First-principles data

With r2SCAN+rVV10, we obtain for BeMgTeS (R3m) a density ρ of 3.53 g/cm³, an energy relative to the most stable decomposition products of 80 meV/atom and a cohesive energy of 3.87 eV atom⁻¹.

With r2SCAN, we obtain for CaZn9Al2 (I41/amd) a density ρ of 5.91 g/cm³, a cohesive energy of 2.03 eV atom⁻¹ and a density of states at the Fermi energy of 0.27 per eV per atom.

Calculations on Sc5As4Se (I4/m) with r2SCAN yield a density ρ of 4.89 g/cm³, an energy relative to the most stable decomposition products of -1 meV/atom, a cohesive energy of 5.10 eV atom⁻¹ and a density of states at the Fermi energy of 0.21 per eV per atom.

Calculations on ReWV$_{2}$ (P4/mmm) with r2SCAN yield a density ρ of 13.90 g/cm³, an energy relative to the most stable decomposition products of 15 meV/atom, a cohesive energy of 6.51 eV atom⁻¹ and a density of states at the Fermi energy of 0.42 per eV per atom.

With r2SCAN, we obtain for Zr$_{2}$GeN$_{4}$ (Fd$\bar{3}$m) a density ρ of 5.93 g/cm³, an energy relative to the most stable decomposition products of 175 meV/atom, a cohesive energy of 6.00 eV atom⁻¹ and a density of states at the Fermi energy of 0.12 per eV per atom.

Calculations on MoSeS (P-6m2) with r2SCAN+D4 yield a density ρ of 5.90 g/cm³ and an energy relative to the most stable decomposition products of 13 meV/atom.

Calculations on Ir$_{3}$VMg$_{2}$ (P4/mmm) with r2SCAN yield a density ρ of 13.07 g/cm³, an energy relative to the most stable decomposition products of 55 meV/atom, a cohesive energy of 5.38 eV atom⁻¹ and a density of states at the Fermi energy of 0.45 per eV per atom.

With r2SCAN, we obtain for Tm$_{26}$S$_{33}$ (Cm) a density ρ of 6.87 g/cm³, an energy relative to the most stable decomposition products of 27 meV/atom and a density of states at the Fermi energy of 0.27 per eV per atom.

With r2SCAN+rVV10, we obtain for Cs2CaTe2 (Cmc21) a density ρ of 3.83 g/cm³, an energy relative to the most stable decomposition products of 77 meV/atom and a cohesive energy of 3.21 eV atom⁻¹.

With r2SCAN+rVV10, we obtain for ScAgTe$_{2}$ (R$\bar{3}$m) a density ρ of 6.41 g/cm³, an energy relative to the most stable decomposition products of 62 meV/atom and a cohesive energy of 3.97 eV atom⁻¹.

With r2SCANh, we obtain for WNdBO$_{6}$ (P2$_{1}$) a density ρ of 6.53 g/cm³ and an energy relative to the most stable decomposition products of 19 meV/atom.

With r2SCAN+U, we obtain for FeYSr$_{2}$O$_{6}$ (P2$_{1}$/c) a density ρ of 5.33 g/cm³ and an energy relative to the most stable decomposition products of 51 meV/atom.

Calculations on V$_{2}$Ta$_{2}$Mg$_{2}$O$_{9}$ (P$\bar{3}$c1) with r2SCAN yield a density ρ of 6.71 g/cm³, an energy relative to the most stable decomposition products of 14 meV/atom and a cohesive energy of 6.49 eV atom⁻¹.

Calculations on BiMgK$_{3}$CN$_{2}$ (P3m1) with r2SCAN+rVV10 yield a density ρ of 3.30 g/cm³, an energy relative to the most stable decomposition products of 114 meV/atom and a cohesive energy of 3.59 eV atom⁻¹.

With r2SCAN, we obtain for NaInSb3As (Pnma) a density ρ of 5.17 g/cm³, an energy relative to the most stable decomposition products of 9 meV/atom and a cohesive energy of 2.60 eV atom⁻¹.

With r2SCAN, we obtain for TcOsMg$_{2}$O$_{6}$ (R3) a density ρ of 6.82 g/cm³, an energy relative to the most stable decomposition products of 80 meV/atom, a cohesive energy of 5.43 eV atom⁻¹ and a density of states at the Fermi energy of 0.25 per eV per atom.

Calculations on Zr$_{3}$Lu$_{4}$O$_{12}$ (P$\bar{1}$) with r2SCAN+rVV10 yield a density ρ of 8.02 g/cm³, an energy relative to the most stable decomposition products of -22 meV/atom and a cohesive energy of 7.56 eV atom⁻¹.

Calculations on Ca2LaInTe4 (Cmmm) with r2SCAN yield a density ρ of 5.01 g/cm³ and a cohesive energy of 4.00 eV atom⁻¹.

Calculations on ZnMg$_{2}$As$_{2}$ (I4$_{1}$/acd) with r2SCAN yield a density ρ of 3.91 g/cm³, an energy relative to the most stable decomposition products of 59 meV/atom and a cohesive energy of 2.68 eV atom⁻¹.

Calculations on FeMnSi$_{2}$ (P2$_{1}$) with r2SCAN yield a density ρ of 6.10 g/cm³, an energy relative to the most stable decomposition products of 33 meV/atom, a cohesive energy of 4.61 eV atom⁻¹ and a density of states at the Fermi energy of 0.43 per eV per atom.

Calculations on half-Heusler BiPtLa with r2SCAN yield a density ρ of 10.80 g/cm³, an energy relative to the most stable decomposition products of -72 meV/atom, a cohesive energy of 5.13 eV atom⁻¹ and a density of states at the Fermi energy of 0.01 per eV per atom.

With r2SCAN+U, we obtain for Ba2TaVO6 (I4/mmm) a density ρ of 7.52 g/cm³ and an energy relative to the most stable decomposition products of -14 meV/atom.

Calculations on ZnSc8Ti9N18 (C2/m) with r2SCAN yield a density ρ of 4.99 g/cm³, an energy relative to the most stable decomposition products of 19 meV/atom, a cohesive energy of 6.44 eV atom⁻¹ and a density of states at the Fermi energy of 0.30 per eV per atom.

Calculations on In$_{3}$SnP$_{3}$F$_{18}$Cl$_{2}$ (P1) with r2SCAN+rVV10 yield a density ρ of 3.60 g/cm³, an energy relative to the most stable decomposition products of 72 meV/atom and a cohesive energy of 3.97 eV atom⁻¹.